DFT results

PET-OMat-S (machine-learned potential) run on rubidium antimonide (RbSb) (space group P21/c), substitutional Si impurity at the Sb site (8-fold site), on 1 of 16 sublattice sites finished: ΔE_sub = 1.2 eV
HSE06 run on orthorhombic MgGeN2 (space group Pna21), Ru substituting for Ge, 1 in 8 finished: ΔE_sub = 3.3 eV
r2SCAN+rVV10 run on strontium lanthanum nickel oxide (SrLaNiO4) (space group Cmcm), substitutional Zr impurity at the La site, on 1 of 4 sublattice sites (remark: doubtful: it includes the strain energy of another functional's geometry) finished: ΔE_sub = -0.7 eV
TM run on Mg2PN3 (space group Cmc21), Se substituting for P, 1 in 6 (remark: doubtful: it includes the strain energy of another functional's geometry) finished: ΔE_sub = 6.6 eV
PBEsol run on BaMgTe2O7 (space group Ama2), As substituting for O (site 1 of 5), 1 in 28 finished: ΔE_sub = 4.3 eV
r²SCAN run on SrMg5Y4 intermetallic (space group P4/mmm), substitutional Hf impurity at the Y site (next to 8 Mg and 6 Y), on 1 of 16 sublattice sites finished: ΔE_sub = 1.1 eV
r²SCAN run on BaPtSn3 intermetallic (space group I4mm), substitutional Sb impurity at the Sn site (8-fold site), on 1 of 15 sublattice sites finished: ΔE_sub = 0.0 eV
BEEF-vdW run on Al3N2P (space group I-4m2), substitutional Ge impurity at the P site, on 1 of 9 sublattice sites finished: ΔE_sub = 2.5 eV
r²SCAN run on La4RuZn2 intermetallic (space group C2/m), substitutional Pd impurity at the Ru site, on 1 of 4 sublattice sites finished: ΔE_sub = -0.5 eV
HSE06 run on TaNbMoRh intermetallic (space group F-43m), substitutional Ir impurity at the Rh site, on 1 of 8 sublattice sites (remark: doubtful: it includes the strain energy of another functional's geometry) finished: ΔE_sub = -0.4 eV
r²SCAN run on V6Cr5Al intermetallic (space group C2/m), substitutional Mn impurity at the vanadium site (next to 1 Al, 7 Cr and 6 V), on 1 of 12 sublattice sites finished: ΔE_sub = 0.4 eV
SevenNet-l3i5 (machine-learned potential) run on A15 Nb3Au, substitutional In impurity at the Au site, on 1 of 8 sublattice sites finished: ΔE_sub = 0.2 eV